First-principles data

Rh in Fm-3m, under a constant hydrostatic pressure of 4 GPa, in tension along [111], other stresses relaxed, stress and strain counted from the hydrostatic state / r2SCAN meta-GGA (remark: run without spin, though a magnetic state lies lower at the highest stress; past the first instability in r2SCAN) / smallest rhodium–rhodium separation at maximum stress between atoms that were neighbours at zero strain: 2.59 angstrom / longest Rh–Rh bond length at peak stress (bonds as defined in the unstrained crystal): 3.07 angstrom